DFT results

compound, space group, case, theory, remark, result
IGZO, R3m, "Pb_Zn center, ordered cell, q = +2, no phonon-electron scattering, n_def = 1e20 cm⁻³, isotropic average", HSE06 (partly with r²SCAN force constants) + T-matrix and Boltzmann transport, "the same calculation in r2SCAN missed its lab check on dopants that give free carriers; the defect's scattering is probably a little low; the real, disordered material conducts heat much less well", lattice thermal conductivity at 300 K with a boundary scattering length of 20 nm 4.75 W/(m·K); lattice thermal conductivity at 300 K with a boundary scattering length of 100 nm 7.42 W/(m·K); lattice thermal conductivity at 300 K with a boundary scattering length of 1000 nm 11.5 W/(m·K)
4H-carborundum, P63mc, "Al_C center, 4H, h-site C, charge +3, 2 unpaired electrons, Al off-site, interstitial-plus-vacancy-like, no free-carrier scattering, 1×10²⁰ cm⁻³, direction-averaged", r²SCAN + T-matrix and Boltzmann transport, this method missed its lab check on dopants that give free carriers; leaves out scattering by the defect's spin or reorientation, LTC at 300 K with the defect modelled solely by its mass difference ΔM 373 W/(m·K)
beta-gallium sesquioxide, C2/m, "Mo_Ga center, tetrahedral Ga site, charge state +1, 2 unpaired electrons, free-carrier scattering excluded, 1×10²⁰ cm⁻³ defects, direction-averaged", r²SCAN + T-matrix and Boltzmann transport, this method missed its lab check on dopants that give free carriers; the defect's scattering is probably a little low; leaves out scattering by the defect's spin or reorientation, lattice thermal conductivity at 300 K with a boundary scattering length of 20 nm 5.30 W/(m·K); lattice thermal conductivity at 300 K with a boundary scattering length of 100 nm 7.75 W/(m·K); lattice thermal conductivity at 300 K with a boundary scattering length of 1000 nm 10.7 W/(m·K)
alpha-Al2O3, R-3c, "Hf on Al's site, charge -1, no free-carrier scattering, 1e20 defects/cm³, averaged over directions", HSE06 (partly with r²SCAN force constants) + T-matrix and Boltzmann transport, the same calculation in r2SCAN missed its lab check on dopants that give free carriers; the defect's scattering is probably a little low; may not be converged in the phonon mesh, phonon thermal conductivity at 300 K with defect-induced force-constant changes but no mass difference 27.8 W/(m·K)
B4 zinc monoxide, -, "Pt_Zn center, neutral, 2 unpaired electrons, off-centre Pt, direction-averaged", r²SCAN + T-matrix and Boltzmann transport, "this method missed its lab check; leaves out scattering by the defect's spin or reorientation; rough, as an atom is too loosely held to be harmonic", "phonon thermal conductivity at 300 K and a defect density of 1 × 10¹⁷ cm⁻³ 48.0 W/(m·K); κph (T = 300 K, n_def = 1 × 10¹⁸ cm⁻³) 47.0 W/(m·K); lattice thermal conductivity (LTC) with 1 × 10^19 defects/cm^3 at T = 300 K 41.0 W/(m·K); phonon thermal conductivity at 300 K and a defect density of 1 × 10²⁰ cm⁻³ 23.1 W/(m·K); lattice thermal conductivity κL (300 K, 1e21 defects/cm³) 6.53 W/(m·K)"
cubic BAs, F-43m, "Cl on As's site, charge +2, no free-carrier scattering", r²SCAN + T-matrix and Boltzmann transport, "this method missed its lab check on dopants that give free carriers; rough, as it's largely extrapolated to long waves; rough, as an atom is too loosely held to be harmonic", "lattice thermal conductivity κL (300 K, 1e21 defects/cm³) 13.5 W/(m·K)"
wurtzite GaN, P63mc, "Mn on Ga's site, charge +2, 2 unpaired electrons, no free-carrier scattering, 1e20 defects/cm³, averaged over directions", HSE06 (partly with r²SCAN force constants) + T-matrix and Boltzmann transport, "the same calculation in r2SCAN missed its lab check on dopants that give free carriers; the defect's scattering is probably a little low; leaves out scattering by the defect's spin or reorientation; the change in the bonds probably reaches beyond the atoms calculated; from a small supercell, whose images affect the defect strongly", lattice thermal conductivity at 300 K with a boundary scattering length of 20 nm 17.1 W/(m·K); lattice thermal conductivity at 300 K with a boundary scattering length of 100 nm 39.5 W/(m·K); lattice thermal conductivity at 300 K with a boundary scattering length of 1000 nm 84.1 W/(m·K)
rutile SnO2, P42/mnm, "Cu on Sn's site, charge -1, 2 unpaired electrons, no free-carrier scattering, averaged over directions", r²SCAN + T-matrix and Boltzmann transport, this method missed its lab check on dopants that give free carriers; the defect's scattering is probably a little low; leaves out scattering by the defect's spin or reorientation, "phonon thermal conductivity at 300 K and a defect density of 1 × 10¹⁷ cm⁻³ 47.1 W/(m·K); κph (T = 300 K, n_def = 1 × 10¹⁸ cm⁻³) 47.0 W/(m·K); lattice thermal conductivity (LTC) with 1 × 10^19 defects/cm^3 at T = 300 K 46.2 W/(m·K); phonon thermal conductivity at 300 K and a defect density of 1 × 10²⁰ cm⁻³ 40.3 W/(m·K); lattice thermal conductivity κL (300 K, 1e21 defects/cm³) 23.3 W/(m·K)"
magnesium monoxide, Fm-3m, "Re_Mg center, defects of charge -1 at 1 × 10²⁰ cm⁻³, no scattering by free electrons or holes", PBEsol (partly with r²SCAN force constants) + T-matrix and Boltzmann transport, the same calculation in r2SCAN missed its lab check on dopants that give free carriers; the defect's scattering is probably a little low, phonon thermal conductivity at 300 K with defect-induced force-constant changes but no mass difference 37.9 W/(m·K)
monoclinic hafnium(IV) oxide, -, "Fe_Hf center, q = -2, S = 4/2, n_def = 1×10²⁰ cm⁻³, without phonon–carrier scattering, orientational average", r²SCAN + T-matrix and Boltzmann transport, this method missed its lab check on dopants that give free carriers; the defect's scattering is probably a little low; leaves out scattering by the defect's spin or reorientation; the host's anharmonic force constants fit less well than usual, phonon thermal conductivity at 300 K with defect-induced force-constant changes but no mass difference 10.2 W/(m·K)
c-diindium trioxide, -, "C_i center, defects of charge +4 at 1 × 10²⁰ cm⁻³, no scattering by free electrons or holes", r²SCAN + T-matrix and Boltzmann transport, this method missed its lab check on dopants that give free carriers; the defect's scattering is probably a little low, lattice thermal conductivity at 300 K with a boundary scattering length of 20 nm 2.89 W/(m·K); lattice thermal conductivity at 300 K with a boundary scattering length of 100 nm 4.18 W/(m·K); lattice thermal conductivity at 300 K with a boundary scattering length of 1000 nm 6.62 W/(m·K)
diamond (carbon), -, "Zn_C center, charge-neutral, N↑ − N↓ = 2", r²SCAN + T-matrix and Boltzmann transport, "this method missed its lab check; leaves out scattering by the defect's spin or reorientation; rough, as its spin state depends on the k-points", "phonon thermal conductivity at 300 K and a defect density of 1 × 10¹⁷ cm⁻³ 2290 W/(m·K); κph (T = 300 K, n_def = 1 × 10¹⁸ cm⁻³) 1990 W/(m·K); lattice thermal conductivity (LTC) with 1 × 10^19 defects/cm^3 at T = 300 K 1120 W/(m·K); phonon thermal conductivity at 300 K and a defect density of 1 × 10²⁰ cm⁻³ 313 W/(m·K)"
zinc-blende ZnSe, -, "As_Se center, defects of charge -1 at 1 × 10²⁰ cm⁻³, no scattering by free electrons or holes", r²SCAN + T-matrix and Boltzmann transport, this method missed its lab check on dopants that give free carriers; the defect's scattering is probably a little low; the change in the bonds probably reaches beyond the atoms calculated, phonon thermal conductivity at 300 K with defect-induced force-constant changes but no mass difference 17.2 W/(m·K)
c-boron nitride, -, "Fe_i center, charge state +1, 1 unpaired electron, free-carrier scattering neglected, defect concentration 1 × 10²⁰ cm⁻³", r²SCAN + T-matrix and Boltzmann transport, "this method missed its lab check on dopants that give free carriers; the defect's scattering is probably a little low; leaves out scattering by the defect's spin or reorientation; rough, as an atom is too loosely held to be harmonic", phonon thermal conductivity at 300 K including only the defect's force-constant perturbation and not its mass 145 W/(m·K)
beta-Si3N4, P63/m, "Zn on Si's site, neutral, 2 unpaired electrons, averaged over directions", HSE06 (partly with r²SCAN force constants) + T-matrix and Boltzmann transport, the same calculation in r2SCAN missed its lab check; leaves out scattering by the defect's spin or reorientation; may not be converged in the phonon mesh; this method makes the pure crystal's conductivity far too high; the force constants are rough, "phonon thermal conductivity at 300 K and a defect density of 1 × 10¹⁷ cm⁻³ 203 W/(m·K); κph (T = 300 K, n_def = 1 × 10¹⁸ cm⁻³) 194 W/(m·K); lattice thermal conductivity (LTC) with 1 × 10^19 defects/cm^3 at T = 300 K 146 W/(m·K); phonon thermal conductivity at 300 K and a defect density of 1 × 10²⁰ cm⁻³ 66.3 W/(m·K)"
aluminium antimonide, F-43m, "W_Al center, 1 × 10^20 defects per cm^3, each with charge +1 and 2 unpaired electrons, no phonon scattering by free carriers", PBEsol (partly with r²SCAN force constants) + T-matrix and Boltzmann transport, the same calculation in r2SCAN missed its lab check on dopants that give free carriers; the defect's scattering is probably a little low; leaves out scattering by the defect's spin or reorientation, lattice thermal conductivity at 300 K with a boundary scattering length of 20 nm 3.58 W/(m·K); lattice thermal conductivity at 300 K with a boundary scattering length of 100 nm 6.68 W/(m·K); lattice thermal conductivity at 300 K with a boundary scattering length of 1000 nm 11.1 W/(m·K)